DFT results

compound	space group	system	theory	remark	result
cubic ZrLi	Pm-3m	at the lattice parameters of ZrRu	WC	-	DOS within ~0.2 eV of EF 0.999 states/eV per atom; Fermi velocity averaged over the Fermi surface 3.384 10⁵ m/s
cubic Ti	Im-3m	-	GGA-PBEsol	-	DOS within ~0.2 eV of EF 2.144 states/eV per atom; Fermi velocity averaged over the Fermi surface 3.124 10⁵ m/s; E − E_fcc 47.75 meV per atom
monoclinic TaPtS4	P2/m	under an applied pressure of 2 GPa	r2SCAN+rVV10	-	DOS within ~0.2 eV of EF 0.550 states/eV per atom
orthorhombic WP	-	-	LDA	-	DOS within ~0.2 eV of EF 0.424 states/eV per atom
trigonal FePtNi4	P3m1	-	GGA-PBE	-	DOS within ~0.2 eV of EF 1.383 states/eV per atom; spin polarization near EF -74.30 %; largest single-site spin moment (m_max) 2.581 μ_B
tetragonal MgHg3SeTe3	P4/mmm	-	GGA-PBEsol	-	DOS within ~0.2 eV of EF 0.452 states/eV per atom
orthorhombic FeCoPdCu	Pmmm	-	GGA-PBE	-	DOS within ~0.2 eV of EF 0.791 states/eV per atom; Fermi velocity averaged over the Fermi surface 3.108 10⁵ m/s; spin polarization near EF -63.04 %; largest single-site spin moment (m_max) 2.888 μ_B
orthorhombic Ag2CuSn	Pmm2	-	PBEsol+SOC	-	DOS within ~0.2 eV of EF 0.277 states/eV per atom
ZrSi	Cmmm	-	GGA-PBE	-	DOS within ~0.2 eV of EF 0.469 states/eV per atom
hexagonal TiMoS4	P-6m2	-	LDA	doubtful	DOS within ~0.2 eV of EF 0.216 states/eV per atom
tetragonal GaBi	P4/mmm	-	GGA-PBEsol	-	DOS within ~0.2 eV of EF 0.473 states/eV per atom; Fermi velocity averaged over the Fermi surface 11.61 10⁵ m/s
orthorhombic Sn3CdO4	Amm2	-	rSCAN	-	DOS within ~0.2 eV of EF 0.025 states/eV per atom
orthorhombic CoAgCu2	Pmm2	-	r²SCAN	-	DOS within ~0.2 eV of EF 0.863 states/eV per atom; Fermi velocity averaged over the Fermi surface 2.940 10⁵ m/s; spin polarization near EF -65.47 %; largest single-site spin moment (m_max) 1.804 μ_B
hexagonal CaY6Li	P-6m2	-	LDA (VWN)	-	DOS within ~0.2 eV of EF 2.055 states/eV per atom
hexagonal AgIn	P-6m2	-	LAK	-	DOS within ~0.2 eV of EF 0.297 states/eV per atom; Fermi velocity averaged over the Fermi surface 11.57 10⁵ m/s
orthorhombic PtPdGeSi	Pmn21	+2% axial strain in the [001] direction	LDA	-	DOS within ~0.2 eV of EF 0.258 states/eV per atom
tetragonal TiWC2	P4/mmm	-	GGA-PBE	-	DOS within ~0.2 eV of EF 0.380 states/eV per atom; Fermi velocity averaged over the Fermi surface 6.948 10⁵ m/s; VRH shear modulus G 218.8 GPa; aggregate Young's modulus Y (VRH) 533.8 GPa; C11 595.4 GPa; C12 230.3 GPa
rhombohedral Hf2Pb3C3Sn2	R3m	-	GGA-PBE	-	DOS within ~0.2 eV of EF 0.525 states/eV per atom
rhombohedral VTaC2	R-3m	-	GGA-PBEsol	-	DOS within ~0.2 eV of EF 0.419 states/eV per atom; Fermi velocity averaged over the Fermi surface 4.812 10⁵ m/s
hexagonal SiC	P63/mmc	under an applied pressure of 10 GPa	WC	-	DOS within ~0.2 eV of EF 0.113 states/eV per atom; H − HZB 600.0 meV per atom
rhombohedral Hg2AsI	R3m	-	LDA	-	DOS within ~0.2 eV of EF 0.065 states/eV per atom; VRH shear modulus G 7.05 GPa; aggregate Young's modulus Y (VRH) 19.92 GPa; C33 47.86 GPa; C44 2.42 GPa
orthorhombic TaW	Cmm2	-	PW91	-	DOS within ~0.2 eV of EF 0.717 states/eV per atom
AgZn	P4/mmm	-	LDA	-	DOS within ~0.2 eV of EF 0.234 states/eV per atom; Fermi velocity averaged over the Fermi surface 14.70 10⁵ m/s; VRH shear modulus G 24.38 GPa; aggregate Young's modulus Y (VRH) 68.92 GPa; C11 134.7 GPa; C12 132.9 GPa
tetragonal CaGe2	I4/mmm	-	GGA-PBE	-	DOS within ~0.2 eV of EF 0.413 states/eV per atom; Fermi velocity averaged over the Fermi surface 9.035 10⁵ m/s
monoclinic Ta5NbC3	Cm	(100) biaxial strain, ε = -1%	optB88-vdW	-	DOS within ~0.2 eV of EF 0.247 states/eV per atom
orthorhombic Si7C3	Imm2	under an applied pressure of 8 GPa	GGA-PBEsol	-	DOS within ~0.2 eV of EF 0.235 states/eV per atom
BaSb2	C2/m	-	PBE+D3	-	DOS within ~0.2 eV of EF 0.429 states/eV per atom; Fermi velocity averaged over the Fermi surface 4.944 10⁵ m/s
cubic LiW2O6	Fm-3m	-	GGA-PBEsol	-	DOS within ~0.2 eV of EF 0.145 states/eV per atom
HfN	P63/mmc	started as P63/mmc	WC	-	DOS within ~0.2 eV of EF 0.254 states/eV per atom
hexagonal WReS4	P-6m2	under an applied pressure of 4.5 GPa	r2SCAN+rVV10	-	DOS within ~0.2 eV of EF 0.413 states/eV per atom; spin polarization near EF 31.96 %; largest single-site spin moment (m_max) 0.580 μ_B
monoclinic VW2CN2	Cm	(010) biaxial strain, ε = +3%	GGA-PBE	-	DOS within ~0.2 eV of EF 0.374 states/eV per atom; elastic strain energy 44.92 meV per atom; average in-plane stress (σxx + σyy)/2 (tensile > 0) 22.99 GPa
Ge-IV	-	under an applied pressure of 4 GPa	revPBE	-	DOS within ~0.2 eV of EF 0.179 states/eV per atom